With r2SCAN+rVV10, we obtain for SiHCl3 adsorbed on AlN(0001), with NH2 on three in four of the top Al atoms and NH3 on the rest (coverage 1.00 per nm², intact) (remark: the slab has an unscreened polarization field) a net charge of the adsorbed species by Bader partitioning of 0.00 e and a shift in the local vacuum level above the surface upon adsorption of -0.28 eV.